crystal, system, functional, remark, "E_TS − E_IS, with the adsorbed state as initial state (IS) [eV]", energy of the transition state with respect to the separated reactants [eV]
methyl-functionalized amorphous SiO₂ (model of SiOCH) with 2.8 Si-CH₃/nm² and 1.4 OH/nm², "reaction O-H* + MoOF4 → O-MoOF3* + HF, lateral cell area: 1.45 nm²", HSE06-D3(BJ)//r2SCAN+rVV10, r2SCAN+rVV10 missed its lab check on barriers; one patch of a glass that a learned potential made; the slab may have a lower form, 0.81, -0.05